With DFT (PBEsol), we obtain for CsBiF$_4$ (space group R$\bar{3}$m, No. 166) a computed lowest direct band-gap energy E$_{dir}$ of 4.553 eV.